{"formula": "Mg7Cd3Zn2As8", "sg": "Pmm2", "xc": "DFT (r2SCAN)", "formation energy from the elements [eV per atom]": -0.5}
{"formula": "BiTiRuO6", "sg": "P312", "xc": "DFT (r2SCAN)", "formation energy from the elements [eV per atom]": -1.9}
{"formula": "monoclinic Ga₈O₁₁F₂", "sg": "C2/m, monoclinic", "xc": "r2SCAN+rVV10", "formation energy from the elements [eV per atom]": -2.2}
{"formula": "Y3Ga3Ti2O12", "sg": "Ia-3d", "xc": "DFT (r2SCAN)", "formation energy from the elements [eV per atom]": -3.1}
{"formula": "orthorhombic HfZnY₂Rb₄O₈", "sg": "Cmce, orthorhombic", "xc": "r2SCAN+rVV10", "formation energy from the elements [eV per atom]": -2.7}
{"formula": "tetragonal BiZnTi₂", "sg": "I4/mmm, tetragonal", "xc": "DFT (r2SCAN)", "formation energy from the elements [eV per atom]": 0.0}
{"formula": "rhombohedral Y₂O₃", "sg": "R3̄c, rhombohedral", "xc": "DFT (PBEsol)", "formation energy from the elements [eV per atom]": -3.6, "expt.": "Y2O3 (C): formation enthalpy = -1905.3 kJ/mol (298 K)"}
{"formula": "orthorhombic AlVB₄", "sg": "Cmcm, orthorhombic", "xc": "DFT (r2SCAN)", "formation energy from the elements [eV per atom]": -0.4}